{"formula": "interstitial H in amorphous In2O3 (in cells of 150 atoms)", "case": "N = 150 atoms, sample 2", "xc": "DD-PBE0 + transition-state theory with r2SCAN prefactors", "remark": "a learned potential made the glass; the activation energy is too high, to judge by measurements on In-Ga-Zn oxides", "activation energy of the defect's diffusivity (charge +1, 100 to 400 °C) [eV]": 1.41, "log10 of the diffusivity's Arrhenius prefactor in cm²/s (charge +1, 100 to 400 °C)": -1.5}
{"formula": "interstitial H in amorphous In-Ga-Zn oxide (In:Ga:Zn = 1:1:2)", "case": "162-atom sample no. 1", "xc": "HISS + transition-state theory with r2SCAN prefactors", "remark": "a learned potential made the glass; the activation energy is too high, to judge by measurements", "activation energy of the defect's diffusivity (charge +1, 100 to 400 °C) [eV]": 1.46, "log10 of the diffusivity's Arrhenius prefactor in cm²/s (charge +1, 100 to 400 °C)": 0.2}